When a Hf-for-Zr substitution (next to 12 Co and 4 Zr) in Zr$_3$Co$_8$In intermetallic in #156 (16.7% Hf) is calculated with r²SCAN, the DOS within ~0.4 eV of E$_F$ is 0.974 states/eV per atom, the spin polarisation of the electronic states near the Fermi level is -44.65 %, the total magnetic moment per cell is 18.86 Bohr magnetons and the maximum local spin moment is 1.548 Bohr magnetons.